DFT results

1. wurtzite GaN [P63mc], Li on Ga's site next to Sn on Ga's site, charge 0, spin 1/2, about C1 symmetry, nucleus: Ga with 4 N at 1.92 to 1.95 Å, 1.94 Å from the atom with the most spin: DD-PBE0 on HSE06 geometries ⁶⁹Ga nuclear quadrupole coupling eQV_zz/h 13.3 MHz, spin density integrated over the atom's Voronoi cell -0.005 electrons